DFT results

diamond (C), palladium interstitial defect
functional: DFT (r2SCAN)
remark: this charge state isn't settled
shortest Pd–C bond length, q = +2: 1.80 Å
shortest Pd–C bond length, q = +1: 1.79 Å
shortest Pd–C bond length, q = -2: 1.80 Å